Relaxed structures from a DFT study of the Ga vacancy at the Sb core of the 90° Shockley partial in GaSb (F-43m)

They can include metastable forms and reference structures, such as a clean host or a free molecule. Learned potentials proposed many of the starting structures, and made any amorphous part.

The defect in the dipole's cell (Ga287Sb288), relaxed in r2SCAN:
575
Lattice="21.2393 -21.3152 0.0118 23.7565 21.3152 -0.032 0 0 17.3492" pbc="T T T"
Ga 24.579 -17.307 0.008
Sb 24.475 -14.648 0.006
Ga 19.444 -13.771 0.004
Ga 26.943 -13.709 0.002
Sb 11.875 -11.115 0.012
Sb 19.427 -11.103 0.005
Sb 26.92 -11.065 0.002
Ga 21.937 -10.214 0.003
Sb 21.983 -7.55 0.008
Sb 29.449 -7.539 0.002
Ga 16.978 -6.653 -0.002
Ga 24.492 -6.655 0.004
Ga 9.31 -6.622 0.012
Ga 31.941 -6.649 0.021
Sb 9.217 -3.951 0.015
Sb 17.106 -3.986 -0.005
Sb 24.623 -3.994 0.009
Sb 32.032 -3.999 0.019
Ga 4.149 -3.101 0.014
Ga 19.658 -3.111 0.003
Ga 27.136 -3.089 0.001
Sb 20.015 -0.461 0.004
Ga 1.216 0.448 0.024
Ga 22.533 0.45 -0.011
Sb 22.858 3.1 0
Sb 15.517 3.234 0.001
Ga 25.386 4.003 -0.002
Ga 17.996 4.056 0
Sb 33.088 6.575 0.008
Sb 18.07 6.69 0.008
Sb 25.506 6.664 -0.001
Ga 28.031 7.543 -0.001
Ga 35.611 7.493 -0.022
Ga 20.558 7.562 -0.002
Sb 13.124 10.194 -0.011
Sb 20.581 10.208 0.003
Sb 28.068 10.211 -0.004
Ga 15.611 11.057 0.026
Ga 23.069 11.107 -0.007
Ga 30.586 11.097 0.006
Sb 23.028 13.764 -0.011
Sb 30.559 13.772 -0.009
Ga 18.062 14.574 -0.011
Ga 25.52 14.656 -0.015
Sb 25.409 17.316 -0.023
Ga 20.399 18.184 -0.024
Sb 3.762 -0.444 0.093
Ga 8.593 0.434 0.075
Sb 15.584 13.693 0.067
Ga 34.521 -3.093 0.177
Ga 14.949 0.671 0.336
Sb 35.109 -0.498 0.542
Ga 12.657 0.66 1.336
Sb 37.627 -0.68 1.94
Sb 13.23 -3.862 2.004
Sb 11.87 3.154 2.025
Sb 30.626 -11.089 2.15
Ga 13.173 -6.557 2.093
Ga 15.858 -3.048 2.143
Sb 31.138 -0.489 2.135
Ga 26.281 0.455 2.11
Ga 42.461 0.451 2.098
Ga 36.878 3.812 2.136
Ga 7.021 4.06 2.119
Ga 14.284 4.146 2.132
Sb 36.869 6.538 2.141
Ga 9.41 7.597 2.101
Sb 21.652 17.292 2.144
Ga 24.12 18.197 2.141
Sb 23.744 20.852 2.138
Sb 18.346 -18.208 2.153
Ga 20.839 -17.306 2.168
Sb 20.726 -14.65 2.168
Sb 28.179 -14.615 2.153
Ga 15.63 -13.815 2.168
Ga 23.22 -13.761 2.169
Sb 15.641 -11.12 2.165
Sb 23.19 -11.102 2.169
Ga 33.126 -10.267 2.164
Ga 10.623 -10.175 2.184
Ga 18.162 -10.217 2.175
Ga 25.68 -10.201 2.172
Sb 33.121 -7.641 2.17
Sb 10.636 -7.471 2.175
Sb 18.21 -7.54 2.184
Sb 25.719 -7.548 2.173
Ga 20.737 -6.662 2.177
Ga 28.215 -6.664 2.165
Sb 5.457 -3.965 2.19
Sb 20.871 -3.996 2.187
Sb 28.325 -4.011 2.168
Ga 38.01 -3.283 2.173
Ga 23.4 -3.097 2.173
Ga 30.822 -3.138 2.182
Ga 7.966 -3.022 2.226
Sb 16.412 -0.428 2.245
Sb 23.731 -0.446 2.164
Ga 18.906 0.443 2.206
Ga 5.074 0.46 2.242
Sb 34.252 2.967 2.248
Sb 4.583 3.105 2.165
Sb 19.149 3.102 2.174
Sb 26.634 3.103 2.161
Ga 21.649 3.995 2.171
Ga 29.207 3.962 2.163
Sb 29.295 6.639 2.164
Sb 21.769 6.651 2.169
Sb 14.348 6.759 2.171
Ga 31.845 7.49 2.188
Ga 16.846 7.564 2.174
Ga 24.269 7.556 2.167
Sb 16.855 10.197 2.19
Sb 24.31 10.218 2.165
Sb 31.868 10.193 2.17
Ga 19.338 11.083 2.173
Ga 26.816 11.113 2.162
Sb 19.296 13.726 2.171
Sb 26.792 13.779 2.157
Ga 21.767 14.639 2.158
Ga 29.3 14.682 2.162
Ga 35.593 -6.773 2.268
Sb 35.55 -4.146 2.355
Sb 7.666 -0.356 2.409
Ga 33.654 0.325 2.566
Sb 12.667 -0.377 3.868
Ga 12.074 -2.978 4.225
Sb 41.226 -0.467 4.242
Ga 38.65 0.437 4.184
Ga 10.665 4.108 4.222
Sb 22.103 -18.205 4.337
Ga 24.582 -17.306 4.344
Sb 16.952 -14.662 4.332
Sb 24.464 -14.655 4.339
Ga 19.459 -13.769 4.337
Ga 26.944 -13.765 4.335
Sb 11.879 -11.118 4.347
Sb 19.437 -11.104 4.338
Sb 26.9 -11.118 4.337
Ga 14.388 -10.169 4.323
Ga 21.944 -10.217 4.338
Ga 29.384 -10.245 4.324
Sb 21.989 -7.556 4.34
Sb 29.387 -7.613 4.337
Sb 14.411 -7.471 4.3
Ga 31.887 -6.83 4.34
Ga 24.493 -6.655 4.338
Sb 31.888 -4.217 4.341
Sb 24.622 -3.999 4.338
Ga 4.117 -3.112 4.344
Ga 27.132 -3.106 4.333
Sb 3.742 -0.453 4.339
Sb 27.403 -0.452 4.316
Ga 29.901 0.437 4.253
Ga 1.225 0.456 4.309
Sb 15.434 3.104 4.28
Sb 22.87 3.1 4.339
Sb 38.293 3.083 4.295
Sb 8.194 3.23 4.322
Ga 17.922 3.984 4.334
Ga 25.398 4.001 4.33
Ga 40.812 3.988 4.291
Sb 18.036 6.64 4.342
Sb 10.649 6.738 4.257
Sb 25.52 6.667 4.331
Ga 20.53 7.527 4.334
Ga 35.625 7.49 4.319
Ga 13.124 7.606 4.337
Ga 28.045 7.558 4.327
Sb 13.117 10.23 4.345
Sb 20.567 10.178 4.334
Sb 28.092 10.234 4.326
Ga 23.053 11.092 4.332
Ga 30.617 11.139 4.329
Sb 23.017 13.75 4.325
Sb 30.624 13.832 4.322
Ga 18.061 14.589 4.349
Ga 25.507 14.644 4.321
Sb 25.388 17.302 4.312
Ga 20.409 18.198 4.31
Ga 16.956 -6.613 4.35
Ga 9.391 -6.505 4.352
Sb 39.222 -4.085 4.362
Sb 17.051 -3.937 4.364
Sb 9.413 -3.79 4.355
Ga 19.626 -3.088 4.352
Sb 19.994 -0.44 4.43
Ga 15.151 0.429 4.393
Ga 22.545 0.448 4.371
Sb 30.44 3.06 4.358
Ga 33.07 3.876 4.432
Sb 33.089 6.58 4.391
Ga 15.62 11.046 4.364
Sb 15.6 13.672 4.401
Ga 34.305 -3.277 4.546
Ga 8.78 0.662 4.679
Sb 33.8 -0.693 5.079
Ga 11.064 0.649 5.688
Sb 31.159 -0.661 6.3
Sb 37.671 -0.51 6.425
Ga 42.492 0.452 6.405
Sb 11.815 3.14 6.372
Ga 9.418 7.579 6.444
Sb 18.339 -18.209 6.502
Ga 20.835 -17.313 6.509
Sb 20.723 -14.653 6.512
Sb 28.175 -14.609 6.521
Ga 15.689 -13.756 6.503
Ga 23.218 -13.769 6.512
Sb 15.667 -11.08 6.49
Sb 23.182 -11.11 6.512
Sb 30.628 -11.098 6.492
Ga 10.625 -10.177 6.516
Ga 18.186 -10.202 6.505
Ga 25.671 -10.217 6.504
Ga 33.116 -10.241 6.525
Sb 25.7 -7.567 6.511
Sb 33.113 -7.616 6.539
Sb 10.636 -7.477 6.517
Sb 18.23 -7.536 6.503
Ga 20.754 -6.659 6.507
Ga 28.195 -6.704 6.509
Ga 13.17 -6.558 6.489
Sb 28.266 -4.062 6.517
Sb 5.431 -3.995 6.503
Sb 20.888 -3.999 6.507
Sb 13.219 -3.862 6.478
Ga 30.757 -3.263 6.499
Ga 37.966 -3.175 6.506
Ga 23.419 -3.101 6.511
Ga 7.928 -3.047 6.502
Sb 23.77 -0.453 6.526
Ga 4.844 0.454 6.547
Ga 26.287 0.47 6.513
Sb 4.577 3.118 6.505
Sb 19.123 3.091 6.509
Sb 26.625 3.118 6.509
Ga 14.3 4.009 6.463
Ga 21.637 3.981 6.5
Ga 29.182 3.995 6.5
Ga 37.032 3.968 6.514
Ga 7.028 4.07 6.517
Sb 21.761 6.642 6.503
Sb 36.939 6.643 6.493
Sb 14.326 6.661 6.489
Sb 29.285 6.664 6.505
Ga 16.816 7.529 6.509
Ga 24.264 7.544 6.496
Ga 31.826 7.536 6.529
Sb 16.844 10.172 6.532
Sb 24.307 10.206 6.497
Sb 31.861 10.222 6.507
Ga 19.333 11.052 6.503
Ga 26.812 11.097 6.492
Sb 19.308 13.695 6.499
Sb 26.781 13.762 6.487
Ga 21.77 14.641 6.492
Ga 29.286 14.657 6.482
Sb 21.661 17.3 6.481
Ga 24.131 18.206 6.482
Sb 23.8 20.869 6.457
Ga 35.604 -6.795 6.584
Ga 15.813 -3.01 6.554
Sb 7.328 -0.43 6.606
Ga 18.678 0.448 6.587
Sb 34.513 3.047 6.622
Sb 35.568 -4.17 6.659
Sb 16.074 -0.348 6.738
Ga 35.242 0.471 6.961
Sb 11.061 -0.41 8.2
Ga 38.901 0.423 8.549
Sb 14.445 -7.517 8.637
Sb 39.217 -4.109 8.647
Ga 11.72 -3.006 8.55
Sb 27.583 -0.453 8.623
Sb 41.389 -0.47 8.612
Ga 30.186 0.442 8.608
Sb 30.481 3.093 8.646
Ga 10.68 4.089 8.557
Sb 10.64 6.719 8.613
Sb 22.1 -18.206 8.683
Ga 24.578 -17.308 8.684
Sb 16.957 -14.648 8.68
Sb 24.473 -14.649 8.682
Ga 19.464 -13.757 8.684
Ga 26.941 -13.713 8.677
Sb 11.88 -11.105 8.69
Sb 19.436 -11.091 8.682
Sb 26.916 -11.071 8.678
Ga 14.401 -10.2 8.665
Ga 21.944 -10.207 8.681
Ga 29.409 -10.199 8.66
Sb 29.436 -7.554 8.68
Sb 21.987 -7.544 8.685
Ga 24.496 -6.652 8.684
Ga 31.929 -6.68 8.702
Ga 9.31 -6.622 8.685
Ga 16.982 -6.648 8.675
Sb 9.217 -3.952 8.689
Sb 17.109 -3.984 8.671
Sb 24.627 -3.991 8.688
Sb 31.984 -4.032 8.714
Ga 4.153 -3.1 8.687
Ga 19.662 -3.109 8.679
Ga 27.143 -3.092 8.689
Sb 20.019 -0.46 8.681
Ga 8.59 0.433 8.748
Ga 1.222 0.45 8.701
Ga 22.538 0.45 8.669
Sb 8.257 3.114 8.657
Sb 22.857 3.1 8.674
Sb 38.327 3.051 8.68
Sb 15.515 3.234 8.675
Ga 33.09 3.897 8.748
Ga 25.384 4.005 8.674
Ga 40.822 4.001 8.66
Ga 17.993 4.057 8.675
Sb 33.096 6.598 8.687
Sb 18.067 6.69 8.681
Sb 25.503 6.665 8.672
Ga 28.027 7.546 8.672
Ga 35.627 7.508 8.667
Ga 13.127 7.564 8.653
Ga 20.557 7.559 8.671
Sb 13.123 10.195 8.668
Sb 20.583 10.203 8.674
Sb 28.067 10.214 8.667
Ga 15.613 11.051 8.702
Ga 23.069 11.107 8.665
Ga 30.583 11.104 8.673
Sb 15.589 13.686 8.746
Sb 23.031 13.763 8.661
Sb 30.558 13.776 8.661
Ga 18.065 14.569 8.656
Ga 25.523 14.657 8.658
Sb 25.414 17.316 8.65
Ga 20.408 18.179 8.651
Sb 3.766 -0.443 8.768
Ga 34.494 -3.246 8.886
Ga 14.949 0.672 9.011
Sb 35.003 -0.664 9.402
Ga 12.657 0.66 10.008
Sb 37.649 -0.673 10.598
Sb 13.23 -3.86 10.679
Sb 11.87 3.153 10.7
Sb 28.18 -14.613 10.828
Ga 23.225 -13.757 10.847
Sb 15.644 -11.115 10.843
Sb 23.194 -11.099 10.847
Sb 30.628 -11.086 10.828
Ga 33.126 -10.262 10.845
Ga 25.685 -10.196 10.85
Sb 10.636 -7.466 10.85
Ga 28.221 -6.657 10.848
Ga 13.174 -6.554 10.768
Ga 38.011 -3.291 10.835
Ga 15.858 -3.047 10.818
Sb 23.748 -0.445 10.839
Ga 26.307 0.454 10.793
Ga 42.494 0.458 10.814
Sb 4.583 3.106 10.841
Sb 19.148 3.103 10.847
Sb 26.64 3.106 10.83
Ga 21.648 3.996 10.845
Ga 29.212 3.965 10.843
Ga 7.021 4.061 10.794
Ga 14.283 4.145 10.807
Sb 36.876 6.547 10.83
Sb 29.294 6.645 10.831
Sb 21.768 6.653 10.843
Sb 14.348 6.759 10.847
Ga 9.412 7.597 10.778
Ga 24.269 7.558 10.841
Sb 24.31 10.219 10.838
Sb 31.864 10.214 10.838
Ga 19.341 11.079 10.841
Ga 26.816 11.115 10.835
Sb 19.302 13.72 10.837
Sb 26.792 13.78 10.831
Ga 21.772 14.635 10.83
Ga 29.301 14.683 10.836
Sb 21.66 17.287 10.819
Ga 24.127 18.194 10.816
Sb 23.767 20.852 10.826
Sb 18.361 -18.205 10.854
Ga 20.85 -17.302 10.854
Sb 20.732 -14.646 10.85
Ga 15.637 -13.81 10.851
Ga 10.624 -10.169 10.861
Ga 18.165 -10.214 10.853
Sb 33.121 -7.632 10.86
Sb 18.212 -7.537 10.861
Sb 25.724 -7.544 10.852
Ga 20.74 -6.659 10.854
Sb 5.458 -3.964 10.865
Sb 20.874 -3.993 10.864
Sb 28.335 -4.003 10.856
Ga 23.405 -3.094 10.853
Ga 30.836 -3.13 10.901
Ga 7.967 -3.022 10.9
Sb 31.191 -0.484 10.859
Sb 16.412 -0.427 10.919
Ga 18.906 0.445 10.88
Ga 5.075 0.461 10.918
Ga 36.895 3.823 10.853
Ga 31.835 7.519 10.857
Ga 16.847 7.562 10.85
Sb 16.857 10.194 10.867
Ga 35.602 -6.795 10.955
Sb 34.265 2.998 10.975
Sb 35.561 -4.168 11.087
Sb 7.666 -0.356 11.084
Ga 33.671 0.381 11.456
Sb 12.668 -0.376 12.542
Ga 12.073 -2.977 12.899
Sb 41.207 -0.481 12.916
Ga 10.666 4.105 12.898
Sb 10.649 6.739 12.934
Sb 22.112 -18.202 13.021
Ga 24.589 -17.3 13.023
Sb 16.94 -14.677 13.015
Sb 24.472 -14.647 13.016
Ga 19.45 -13.777 13.016
Ga 26.952 -13.752 13.012
Sb 11.879 -11.114 13.023
Sb 19.433 -11.11 13.015
Sb 26.914 -11.101 13.014
Ga 14.386 -10.17 13.001
Ga 21.942 -10.219 13.015
Ga 29.4 -10.217 13.001
Sb 21.991 -7.557 13.017
Sb 29.418 -7.577 13.016
Sb 14.411 -7.471 12.976
Ga 31.917 -6.761 13.028
Ga 24.495 -6.652 13.017
Ga 16.955 -6.614 13.026
Ga 9.39 -6.504 13.027
Sb 39.231 -4.099 13.024
Sb 24.629 -3.996 13.017
Sb 17.05 -3.937 13.038
Sb 9.412 -3.789 13.031
Ga 4.119 -3.114 13.021
Ga 19.624 -3.088 13.027
Ga 27.139 -3.098 13.02
Sb 3.75 -0.454 13.021
Sb 27.439 -0.447 12.998
Ga 22.548 0.448 13.04
Ga 29.948 0.445 12.983
Ga 38.599 0.366 12.961
Ga 1.237 0.458 12.997
Sb 38.271 3.032 13.006
Sb 15.436 3.104 12.954
Sb 22.871 3.101 13.011
Sb 30.452 3.082 13.025
Sb 8.194 3.231 12.997
Ga 17.924 3.985 13.009
Ga 25.4 4 13.002
Ga 40.784 3.969 12.981
Sb 18.038 6.64 13.019
Sb 33.074 6.625 13.047
Sb 25.521 6.668 13.003
Ga 20.531 7.53 13.009
Ga 35.617 7.493 13.005
Ga 13.124 7.604 13.013
Ga 28.047 7.558 13.001
Sb 13.119 10.23 13.021
Sb 20.567 10.181 13.009
Sb 28.091 10.235 12.999
Ga 15.623 11.041 13.043
Ga 23.054 11.091 13.007
Ga 30.614 11.143 13.005
Sb 23.017 13.749 13.002
Sb 30.622 13.835 12.998
Ga 18.068 14.583 13.012
Ga 25.508 14.642 12.997
Sb 25.389 17.3 12.989
Ga 20.414 18.192 12.983
Sb 31.973 -4.13 13.05
Sb 19.995 -0.439 13.101
Ga 15.152 0.429 13.067
Sb 15.606 13.667 13.089
Ga 34.372 -3.086 13.242
Ga 33.073 3.939 13.173
Ga 8.78 0.662 13.354
Sb 34.183 -0.459 13.996
Ga 11.064 0.648 14.361
Sb 31.298 -0.571 15.007
Sb 11.818 3.14 15.048
Sb 37.384 -0.592 15.073
Ga 42.474 0.437 15.081
Ga 14.302 4.007 15.138
Ga 9.419 7.583 15.119
Sb 23.789 20.866 15.131
Sb 18.332 -18.221 15.179
Ga 20.827 -17.317 15.186
Sb 20.721 -14.657 15.187
Sb 28.178 -14.605 15.197
Ga 15.637 -13.803 15.177
Ga 23.217 -13.767 15.187
Sb 15.647 -11.111 15.165
Sb 23.186 -11.107 15.186
Sb 30.631 -11.091 15.167
Ga 10.622 -10.178 15.192
Ga 18.167 -10.222 15.18
Ga 25.677 -10.206 15.178
Ga 33.118 -10.236 15.199
Sb 25.714 -7.554 15.186
Sb 33.12 -7.606 15.214
Sb 10.634 -7.476 15.192
Sb 18.22 -7.55 15.177
Ga 20.745 -6.667 15.181
Ga 28.21 -6.674 15.184
Ga 13.168 -6.56 15.164
Sb 5.431 -3.997 15.181
Sb 20.882 -4.005 15.18
Sb 28.307 -4.03 15.192
Sb 13.218 -3.863 15.152
Ga 30.793 -3.159 15.181
Ga 38.01 -3.152 15.167
Ga 23.413 -3.103 15.184
Ga 7.928 -3.047 15.178
Ga 15.811 -3.011 15.228
Sb 23.767 -0.455 15.195
Ga 4.848 0.455 15.227
Ga 26.283 0.467 15.18
Sb 34.351 2.802 15.224
Sb 4.583 3.119 15.182
Sb 19.126 3.091 15.183
Sb 26.622 3.116 15.18
Ga 36.849 3.839 15.171
Ga 21.64 3.983 15.174
Ga 29.178 3.992 15.17
Ga 7.032 4.073 15.193
Sb 21.762 6.645 15.178
Sb 36.886 6.559 15.164
Sb 14.329 6.66 15.163
Sb 29.284 6.663 15.178
Ga 16.818 7.529 15.186
Ga 24.268 7.543 15.172
Ga 31.824 7.539 15.208
Sb 16.846 10.171 15.21
Sb 24.307 10.206 15.173
Sb 31.857 10.225 15.183
Ga 19.334 11.058 15.179
Ga 26.814 11.096 15.169
Sb 19.303 13.7 15.176
Sb 26.78 13.761 15.164
Ga 21.768 14.639 15.168
Ga 29.286 14.655 15.161
Sb 21.657 17.296 15.159
Ga 24.127 18.205 15.157
Ga 35.602 -6.768 15.258
Sb 35.59 -4.147 15.329
Sb 7.33 -0.429 15.283
Ga 18.678 0.448 15.258
Sb 16.074 -0.348 15.412
Sb 11.064 -0.409 16.874
Ga 38.773 0.351 17.137
Ga 11.721 -3.007 17.225
Ga 30.144 0.44 17.227
Ga 10.681 4.089 17.232
Sb 16.935 -14.672 17.346
Ga 14.394 -10.209 17.336
Ga 29.414 -10.186 17.334
Sb 14.441 -7.523 17.31
Sb 39.21 -4.112 17.328
Sb 27.558 -0.45 17.3
Sb 41.314 -0.478 17.255
Sb 38.266 3.002 17.307
Sb 8.259 3.114 17.332
Sb 30.459 3.089 17.323
Ga 33.08 3.861 17.327
Ga 40.764 3.971 17.316
Sb 10.64 6.719 17.287
Ga 13.127 7.563 17.325
Sb 22.102 -18.207 17.354
